Simulation summary

| formula | case | functional | remark | result |
|---|---|---|---|---|
| OH-terminated amorphous InGaZnO4 (6.9 OH nm⁻²) | C atom (in a molecule with no bond to the surface; bonded to O and W; one of 6 alike) of intact adsorbed W(CO)6, adsorption density 0.86 nm⁻² | HSE06 ΔSCF on r²SCAN+rVV10 geometries | its lab check passed, but had no case like this; one small patch, and a learned potential made the glass; the surface is metastable, as it has a lower form | E_B(C 1s) (adsorbate-free surface E_vac = 0, calibrated to one experimental line) 292.75 eV |
| hydroxylated monoclinic HfO2(-111) surface (2.3 terminal OH/nm², 2.3 bridging OH/nm²) | C atom (bonded to 3 H and Si; C-Si 1.85 Å) of intact adsorbed SiMe2Cl2, adsorption density 0.76 nm⁻² | r²SCAN ΔSCF on r²SCAN+rVV10 geometries | its lab check passed, but had no case like this; partly dissociated, with a bond stretched by over 18%; at best metastable, as a reacted form is lower | E_B(C 1s) (adsorbate-free surface E_vac = 0, calibrated to one experimental line) 289.29 eV |
| bare GaN(10-10) | C atom (in CH3; bonded to 3 H, and to Ga of the surface) of reacted AlMe2(OiPr) (split into C4H10AlO (on Ga and N) and CH3 (on Ga)), coverage 1.01 per nm² | HSE06 ΔSCF on r²SCAN+rVV10 geometries | its lab check passed, but had no case like this; other products may be lower | E_B(C 1s) (adsorbate-free surface E_vac = 0, calibrated to one experimental line) 288.23 eV |
| clean (-111)-oriented monoclinic ZrO2 surface | C atom (bonded to 2 C and F) of intact adsorbed hexafluorobutadiene, adsorption density 0.75 nm⁻² | r²SCAN ΔSCF on r²SCAN+rVV10 geometries | its lab check passed, but had no case like this; at best metastable, as a reacted form is lower | E_B(C 1s) (adsorbate-free surface E_vac = 0, calibrated to one experimental line) 292.24 eV |
| α-cristobalite SiO2(101) with 4.9 OCH3 per nm² | C atom (in C2H5S; bonded to 3 H and C) of reacted EtSH (split into C3H8S (with CH3 from the slab, with no bond to the surface) and H (on O)), coverage 0.61 per nm² | HSE06 ΔSCF on r²SCAN+rVV10 geometries | its lab check passed, but had no case like this; other products may be lower | E_B(C 1s) (adsorbate-free surface E_vac = 0, calibrated to one experimental line) 289.88 eV |
| Ru(0001) (clean surface) | C atom (bonded to 3 H and Si; one of 2 alike) of intact adsorbed SiMe2Cl2, adsorption density 0.99 nm⁻² | RPBE ΔSCF on r²SCAN+rVV10 geometries | its lab check passed, but had no case like this; at best metastable, as a reacted form is lower; the hole is probably overscreened in this small cell | C 1s binding energy (referenced to the Fermi level, calibrated to one measured line) 284.74 eV |
| Pt(111) (clean surface) | C atom (bonded to 3 H and N; one of 8 alike) of intact adsorbed Hf(NMe2)4, adsorption density 0.94 nm⁻² | r²SCAN ΔSCF on r²SCAN+rVV10 geometries | its lab check passed, but had no case like this | C 1s binding energy (referenced to the Fermi level, calibrated to one measured line) 284.58 eV |
| adsorbate-free Si(111) (2×2) surface with adatoms and rest atoms | C atom (bonded to H and 2 C; C-C 1.36 to 1.49 Å) of intact adsorbed aniline, adsorption density 0.65 nm⁻² | PBEsol ΔSCF on r²SCAN+rVV10 geometries | the real surface's full reconstruction is left out | E_B(C 1s) (adsorbate-free surface E_vac = 0, calibrated to one experimental line) 288.46 eV |
| clean c-TaN(100) with a distorted structure | C atom (bonded to 3 H and C; one of 8 alike) of intact adsorbed Ti(OiPr)4, adsorption density 0.65 nm⁻² | r²SCAN ΔSCF on r²SCAN+rVV10 geometries | its lab check passed, but had no case like this; the thin slab distorts; the surface is metastable, as it has a lower form; the slab is probably too thin, so it may be 0.4 eV off; the hole is probably overscreened in this small cell | C 1s binding energy (referenced to the Fermi level, calibrated to one measured line) 285.81 eV |
| Cu(100) (clean surface) | C atom (in CH3; bonded to 3 H, and to 2 Cu of the surface) of the adsorbed product of the step AlMe3 → AlMe2* + Me*, adsorption density 0.99 nm⁻² | r²SCAN ΔSCF on r²SCAN+rVV10 geometries | its lab check passed, but had no case like this; the product may have lower forms | C 1s binding energy (referenced to the Fermi level, calibrated to one measured line) 283.30 eV |
| hydroxylated wurtzite ZnO(10-10), with 3.0 terminal OH, 3.0 bridging OH and 3.0 H2O per nm² | C atom (in C3H9Si; bonded to 3 H and Si; one of 3 alike) of the adsorbed product of the step O-H* + SiMe3(NMe2) → O-SiMe3* + HNMe2, coverage 0.75 per nm² | r²SCAN ΔSCF on r²SCAN+rVV10 geometries | its lab check passed, but had no case like this; the product may have lower forms | E_B(C 1s) (adsorbate-free surface E_vac = 0, calibrated to one experimental line) 288.63 eV |
| bare rutile-phase TiO2 (110) substrate | C atom (in C2H6N; bonded to 3 H and N; one of 2 alike) of reacted Hf(NMe2)4 (split into C6H18HfN3 (on O and Ti) and C2H6N (on Ti)), adsorption density 0.87 nm⁻² | r²SCAN ΔSCF on r²SCAN+rVV10 geometries | its lab check passed, but had no case like this; other products may be lower | E_B(C 1s) (adsorbate-free surface E_vac = 0, calibrated to one experimental line) 291.19 eV |